Simulation summary

Si0.5Ge0.5(100)-(2×1), with one H on each dimer atom, reaction Si-H* + WF6 → Si-WF5* + HF (ligand exchange on a hydrogen-ended surface), 1.22 nm² cell by transition-state theory on r2SCAN+rVV10 (remark: not checked against measurements; a higher saddle may lie on the way; one random arrangement of the alloy) → log rate (base 10, s⁻¹ per free site) with the gas at 1 Torr as the initial state, at 100 °C -17.4, log rate (base 10, s⁻¹ per free site) with the gas at 1 Torr as the initial state, at 200 °C -13.4, log rate (base 10, s⁻¹ per free site) with the gas at 1 Torr as the initial state, at 300 °C -10.7, log rate (base 10, s⁻¹ per free site) with the gas at 1 Torr as the initial state, at 400 °C -8.8, log10(k/s⁻¹) from the adsorbed state at 100 °C -10.7, log10(k/s⁻¹) from the adsorbed state at 200 °C -5.9
(10-14) facet of NiCl2, ligand transfer Cl* + HI → I* + HCl, which hands I to a top Ni atom (originally bonded to 5 Cl), lateral cell area of 1.44 nm² by transition-state theory on r2SCAN+rVV10 (remark: this method missed its lab check on barriers; the saddle may be that of another motion) → lg(r/s⁻¹) per free surface site at 150 °C, starting from the gas at a pressure of 1 Torr -5.5, lg(r/s⁻¹) per free surface site at 250 °C, starting from the gas at a pressure of 1 Torr -4.0, lg(r/s⁻¹) per free surface site at 350 °C, starting from the gas at a pressure of 1 Torr -2.9, log10(k/s⁻¹) from the adsorbed state at 150 °C -0.5, log10(k/s⁻¹) from the adsorbed state at 250 °C 1.8, log10(k/s⁻¹) from the adsorbed state at 350 °C 3.4
(110) surface of silicon with every outermost atom terminated by a single hydrogen atom, etch step (*Si)(*SiH)SiCl2 + HCl(g) → (*SiH)SiCl3 + *SiH (HCl breaking the Si-Si back bond; once the site has reacted with 1 HCl), periodic slab with a lateral area of 1.25 nm² by transition-state theory on HSE06-D3(BJ)//r2SCAN+rVV10 with a ωB97M-V cluster correction (remark: r2SCAN+rVV10 missed its lab check on barriers) → log10 of the rate of passage through the TS in s⁻¹ per free site from the gas-phase reactant at 1 Torr and 25 °C -26.2, log10 of the rate of passage through the TS in s⁻¹ per free site from the gas-phase reactant at 1 Torr and 250 °C -13.7, log10 of the rate of passage through the TS in s⁻¹ per free site from the gas-phase reactant at 1 Torr and 600 °C -7.0, log10(k/s⁻¹) for barrier crossing from the adsorbed state at 25 °C -20.5, log10(k/s⁻¹) for barrier crossing from the adsorbed state at 250 °C -6.7
clean (110)-oriented GaAs surface, reaction SiH4(g) → SiH3* + H* (dissociative adsorption; SiH3 goes to the As atom and H to the Ga atom) at two top atoms that surface each other across a trough (bare Ga and bare As), 1.35 nm² slab cell by transition-state theory on r2SCAN+rVV10 (remark: this method missed its lab check on barriers) → log rate (base 10, s⁻¹ per free site) with the gas at 1 Torr as the initial state, at 400 °C 0.0, log rate (base 10, s⁻¹ per free site) with the gas at 1 Torr as the initial state, at 550 °C 0.4, log rate (base 10, s⁻¹ per free site) with the gas at 1 Torr as the initial state, at 700 °C 0.7, log10(k/s⁻¹) from the adsorbed state at 400 °C 7.0, log10(k/s⁻¹) from the adsorbed state at 550 °C 7.7, log10(k/s⁻¹) from the adsorbed state at 700 °C 8.2
Ge(100)-(2×1) surface with every surface dimer terminated by one Cl per atom, etch step H(g) → H (on its neighbour Ge), with the surface's Ge-Ge parted (the first reaction of H• near the Ge-Ge back bond of (*Ge)2(*GeCl)GeCl), lateral cell area of 1.28 nm² by transition-state theory on RPBE//r2SCAN+rVV10 (remark: r2SCAN+rVV10 missed its lab check on barriers; a lower path may exist; another bond may react more easily; semilocal DFT tends to lower or remove radicals' barriers; the saddle may be that of another motion) → lg(r/s⁻¹) per free surface site at 25 °C, starting from the gas at a pressure of 1 Torr 2.7, lg(r/s⁻¹) per free surface site at 250 °C, starting from the gas at a pressure of 1 Torr 3.9, lg(r/s⁻¹) per free surface site at 600 °C, starting from the gas at a pressure of 1 Torr 4.5
bare Si(001)-2×1 surface with one Sb atom buried just below the reaction site, reaction GeH4(g) → GeH3* + H* (dissociative adsorption) at the two atoms of one dimer (bare Si and bare Si), 2.36 nm² slab cell by transition-state theory on RPBE//r2SCAN+rVV10 (remark: r2SCAN+rVV10 missed its lab check on barriers; a barrierless path may exist) → log rate (base 10, s⁻¹ per free site) with the gas at 1 Torr as the initial state, at 400 °C -0.7, log rate (base 10, s⁻¹ per free site) with the gas at 1 Torr as the initial state, at 600 °C 0.2, log rate (base 10, s⁻¹ per free site) with the gas at 1 Torr as the initial state, at 800 °C 0.7, log rate (base 10, s⁻¹ per free site) with the gas at 1 Torr as the initial state, at 1000 °C 1.2
SiO2(101) surface (α-cristobalite) bearing 4.9 OH/nm² as single silanols, reaction O-MoCl4* + MeOH → O-MoCl3(OMe)* + HCl (co-reactant's ligand exchange; following O-H* + MoCl5 → O-MoCl4* + HCl; the grafted Mo is bonded to one O of the surface), 1.63 nm² slab cell by transition-state theory on r2SCAN+rVV10 (remark: this method missed its lab check on barriers; the products lie above the transition state; the saddle may be that of another motion) → log rate (base 10, s⁻¹ per free site) with the gas at 1 Torr as the initial state, at 300 °C 4.5, log rate (base 10, s⁻¹ per free site) with the gas at 1 Torr as the initial state, at 400 °C 3.8, log10(k/s⁻¹) from the adsorbed state at 100 °C 4.0, log10(k/s⁻¹) from the adsorbed state at 200 °C 5.8, log10(k/s⁻¹) from the adsorbed state at 300 °C 6.9, log10(k/s⁻¹) from the adsorbed state at 400 °C 7.8
bare (111) facet of Cu2O, ligand transfer O* + SF4 → O-SF3* + F*, which hands F to a top Cu atom (originally bonded to 1 O), lateral cell area of 1.24 nm² by transition-state theory on RPBE//r2SCAN+rVV10 (remark: not checked against measurements; a barrierless path may exist; much of the barrier may be the way back from a partly reacted state) → lg(r/s⁻¹) per free surface site at 150 °C, starting from the gas at a pressure of 1 Torr -6.5, lg(r/s⁻¹) per free surface site at 250 °C, starting from the gas at a pressure of 1 Torr -4.9, lg(r/s⁻¹) per free surface site at 350 °C, starting from the gas at a pressure of 1 Torr -3.8, log10(k/s⁻¹) from the adsorbed state at 150 °C 3.3, log10(k/s⁻¹) from the adsorbed state at 250 °C 5.1, log10(k/s⁻¹) from the adsorbed state at 350 °C 6.3
otherwise H-terminated 4H-SiC(0001) with bilayer steps, reaction GeH4(g) → GeH3* + H* (dissociative adsorption; GeH3 goes to the C atom and H to the Si atom) at an atom of a step's edge and the lower terrace's nearest (bare C and bare Si), 2.62 nm² slab cell by transition-state theory on HSE06-D3(BJ)//r2SCAN+rVV10 (remark: r2SCAN+rVV10 missed its lab check on barriers; a barrierless path may exist; a lower path may exist) → log rate (base 10, s⁻¹ per free site) with the gas at 1 Torr as the initial state, at 1100 °C 4.4, log rate (base 10, s⁻¹ per free site) with the gas at 1 Torr as the initial state, at 1350 °C 4.4, log rate (base 10, s⁻¹ per free site) with the gas at 1 Torr as the initial state, at 1600 °C 4.4
β-Si3N4(0001) surface with 6.0 F atoms and 6.0 NH groups per nm², etch step (*N)2SiF2 + HF(g) → (*N)SiF3 + *NH (HF breaking the Si-N back bond; once the site has reacted with 1 HF; the site also has a dative bond to *NH2), periodic slab with a lateral area of 1.50 nm² by transition-state theory on RPBE//r2SCAN+rVV10 (remark: r2SCAN+rVV10 missed its lab check on barriers) → log10 of the rate of passage through the TS in s⁻¹ per free site from the gas-phase reactant at 1 Torr and 25 °C -18.5, log10 of the rate of passage through the TS in s⁻¹ per free site from the gas-phase reactant at 1 Torr and 250 °C -9.6, log10 of the rate of passage through the TS in s⁻¹ per free site from the gas-phase reactant at 1 Torr and 600 °C -4.8
clean m-ZrO2(-111), etch step SF6(g) → F (on 1 Zr) + F (on 2 Zr) + SF4 (on 1 Zr), where the SF4 is held only through its F, with no bond from its S to the surface (SF6 breaking its S-F bond), lateral cell area of 1.33 nm² by transition-state theory on rev-vdW-DF2//r2SCAN+rVV10 (remark: not checked against measurements; its electronic state is in doubt; the path was followed in a higher electronic state) → lg(r/s⁻¹) per free surface site at 25 °C, starting from the gas at a pressure of 1 Torr -6.0, lg(r/s⁻¹) per free surface site at 250 °C, starting from the gas at a pressure of 1 Torr -1.6, lg(r/s⁻¹) per free surface site at 600 °C, starting from the gas at a pressure of 1 Torr 1.1, log10(k/s⁻¹) from the adsorbed state at 25 °C 0.4, log10(k/s⁻¹) from the adsorbed state at 250 °C 6.4, log10(k/s⁻¹) from the adsorbed state at 600 °C 9.7
bare Si(001)-2×1 surface with one P atom buried just below the reaction site, reaction AsH3(g) → AsH2* + H* (dissociative adsorption) at the two atoms of one dimer (bare Si and bare Si), 2.36 nm² slab cell by transition-state theory on r2SCAN+rVV10 (remark: this method missed its lab check on barriers; a lower path may exist) → log rate (base 10, s⁻¹ per free site) with the gas at 1 Torr as the initial state, at 600 °C 4.4, log rate (base 10, s⁻¹ per free site) with the gas at 1 Torr as the initial state, at 800 °C 4.1, log rate (base 10, s⁻¹ per free site) with the gas at 1 Torr as the initial state, at 1000 °C 3.9
H-covered diamond(001)-2×1, reaction CH3(g) + H* → CH4(g) (abstraction by a radical) at a surface C atom, 1.01 nm² cell by transition-state theory on r2SCAN+rVV10 (remark: this method missed its lab check on barriers) → log rate (base 10, s⁻¹ per free site) with the gas at 1 Torr as the initial state, at 700 °C 2.1, log rate (base 10, s⁻¹ per free site) with the gas at 1 Torr as the initial state, at 900 °C 2.5, log rate (base 10, s⁻¹ per free site) with the gas at 1 Torr as the initial state, at 1100 °C 2.8
clean GaN(000-1) 2x2, Ga adatom model, reaction N2H4(g) → NH2* + NH2* (dissociative adsorption; NH2 goes to the N rest atom and NH2 to the Ga adatom) at an adatom and the nearest rest atom (bare Ga and bare N), 1.05 nm² slab cell by transition-state theory on HSE06-D3(BJ)//r2SCAN+rVV10 (remark: r2SCAN+rVV10 missed its lab check on barriers) → log rate (base 10, s⁻¹ per free site) with the gas at 1 Torr as the initial state, at 700 °C 3.0, log rate (base 10, s⁻¹ per free site) with the gas at 1 Torr as the initial state, at 900 °C 2.8, log rate (base 10, s⁻¹ per free site) with the gas at 1 Torr as the initial state, at 1100 °C 2.7, log10(k/s⁻¹) from the adsorbed state at 700 °C 4.9, log10(k/s⁻¹) from the adsorbed state at 900 °C 6.3, log10(k/s⁻¹) from the adsorbed state at 1100 °C 7.3